First-principles data

* GeSe in the amorphous state, reaction Ge-Ge + H2O → Ge-OH + H-Ge of one molecule with one Ge-Ge bond, at one 2.59 Å bond picked for a low transition state and for a low product, with the attacked Ge bonded to 2 Se and 1 Ge, and the leaving Ge to 3 Se and 1 Ge at angles of 107°, 116° and 122° to the bond, in the product: r2SCAN+rVV10 (remark: a learned potential made the glass) distance from the attacked Ge to the leaving Ge 4.99 Å, distance from the attacked Ge to the molecule's O 1.83 Å, distance from the molecule's O to the transferred H 3.43 Å, distance from the leaving Ge to the transferred H 1.53 Å